* Ba₂Ni₃F₁₂ (P-1), gap: HSE06, wavelength: 589, thickness: 500: r2SCAN+U with independent particles and HSE06's gap electronic permittivity by independent particles 2.79
* La₂SeS₂ (Pnma), gap: HSE06, wavelength: 589, thickness: 500: r2SCAN+D4 with independent particles and HSE06's gap electronic permittivity by independent particles 7.07
* Ba₂SbBSe₅ (C2), gap: HSE06, wavelength: 589, thickness: 500: r2SCAN+rVV10 with independent particles and HSE06's gap electronic permittivity by independent particles 5.84
* Pd₅Cl₁₄ (C2/m), gap: HSE06, wavelength: 589, thickness: 500: r2SCAN+rVV10 with independent particles and HSE06's gap electronic permittivity by independent particles 11.08
* double perovskite La₂ZnPtO₆, gap: HSE06, wavelength: 589, thickness: 500: r2SCAN with independent particles and HSE06's gap electronic permittivity by independent particles 5.25
* Cs₂InGaH₄ (P2₁/m), gap: HSE06, wavelength: 589, thickness: 500: r2SCAN with independent particles and HSE06's gap electronic permittivity by independent particles 5.61
* LiSrSb (P6₃/mmc), gap: HSE06, wavelength: 589, thickness: 500: r2SCAN with independent particles and HSE06's gap electronic permittivity by independent particles 8.33